crystal; case; theory; remark; result
elementary step NH3* + F* ⟶ NH2* + HF* on F-precovered Mo(110) at 7.1 F per nm²; simulation cell of 1.12 nm² in the surface plane; r2SCAN+rVV10//rev-vdW-DF2; "not checked against measurements; the layer rearranges into a higher form than its reference, and a lower one may exist; an adsorbed state may be short-lived"; reaction energy E_rxn, non-interacting separate adsorbates 0.79 eV
bare Ru(0001); "reaction MoCl5 → MoCl4* + Cl* at a full inhibitor layer of acetic acid (bound by AcOH → C2H3O2* + ½ H2; 7.6 per nm²), 1.57 nm² cell"; rev-vdW-DF2//r2SCAN+rVV10; "not checked against measurements; a product has no bond to the surface, and might desorb; the inhibitors move aside, over an unknown barrier"; reaction energy with the products still adsorbed, referenced to the separated reactants -0.01 eV